Within rev-vdW-DF2, atomic P on the stepped Rh(211) surface (1.4 P/nm², most stable site) is found to have a frequency ν of the softest of the three localized P modes with the host held fixed of 204 cm⁻¹, a P local vibrational mode (LVM) frequency, middle of three, host frozen of 245 cm⁻¹ and a P vib. freq. (fixed host, max. of 3 modes) of 291 cm⁻¹.
Within rev-vdW-DF2, an interstitial P atom beneath the ZrSi₂(021) surface with Si termination (lattice axes ordered c < a < b, 1.6 P/nm², most favourable site in the top 2.58 Å) (remark: a whole plane shifted sideways, so it may depend on the slab's size; metastable, as a structure with a displaced host atom lies over 1 eV lower) is found to have a frequency ν of the softest of the three localized P modes with the host held fixed of 321 cm⁻¹, a P local vibrational mode (LVM) frequency, middle of three, host frozen of 323 cm⁻¹ and a P vib. freq. (fixed host, max. of 3 modes) of 410 cm⁻¹.